{"compound": "HfO2 on Si(001)", "system": "Si atom (bonded to 4 Si at 2.41 to 2.54 Å; 0.8 Å from the defect's centre; 4.0 Å into the Si from the interface) at a Si vacancy (charge -1; spin moment 1 μB; 4.6 Å into the Si from the interface) in a stack", "method": "PBEsol ΔSCF on HSE06 geometries", "remark": "atoms' shifts narrowly missed their lab check; one small model of the interface; atoms move off their sites; the frozen core made Si's shifts 12% too large in test molecules", "initial-state part of the Si 2p shift (relative to the same atom without the defect) [eV]": 0.61, "final-state (screening) part of the Si 2p shift (relative to the same atom without the defect) [eV]": -0.24}